We ran r²SCAN on samarium-doped tetragonal Hf0.5Zr0.5O2 (space group P42/nmc) with Sm on 6.25% of its cation sites and compensating vacancies on 1.56% of its O sites (zero external stress, random alloy modelled by one Hf15Zr15Sm2O63 SQS) (remark: not checked against measurements; the tetragonal cell is distorted, and is tetragonal only on average) and found that its shortest cell edge in the pseudocubic setting is 5.116 Å, its intermediate axis length of the pseudocubic unit cell is 5.120 Å and its largest pseudocubic lattice parameter is 5.204 Å.

When a H_i-O_i pair in Si (charge +1, Cs symmetry, atom: the defect's H, with 2 Si as neighbours) is calculated with r²SCAN, the Einstein wavenumber ν̃_E in the stiffest direction with the remaining atoms held fixed is 1935 cm-1, the Einstein-oscillator wavenumber ν̃_E for one atom vibrating along its second-stiffest axis in an otherwise rigid lattice is 1054 cm-1 and the Einstein wavenumber along the softest principal axis (all other atoms fixed) is 437 cm-1.

When a C atom (in C6H18HfN3; bonded to 3 H and N; one of 6 alike) of the adsorbed product of the step N-H* + Hf(NMe2)4 → N-Hf(NMe2)3* + HNMe2 on β-Si3N4(10-10) termination carrying 4.5 NH2 + 4.5 NH per nm² (0.76 nm⁻² coverage) is calculated with r2SCAN ΔSCF on r2SCAN+rVV10 geometries (remark: its lab check passed, but had no case like this; the product may have lower forms), the carbon 1s ionisation energy referred to the adsorbate-free surface's vacuum level after calibration against a single measured line is 289.46 eV.

When an O vacancy with added F near the interface of amorphous HfO2 on amorphous In2O3 (2.4 Å into the amorphous In2O3 from interface 1) is calculated with HISS (remark: one site in one model; a lower structure may be missing; not checked against measurements), the detachment energy of fluorine as a free atom when the Fermi level lies at the valence band edge of amorphous In2O3 is 2.00 eV, the binding energy with respect to atomic F (positive = exothermic binding) at E_F = E_V + E_g/2 of amorphous In2O3 is 3.48 eV and the energy required to remove the F atom to a free atom, with the Fermi level at the CBM of amorphous In2O3 is 4.96 eV.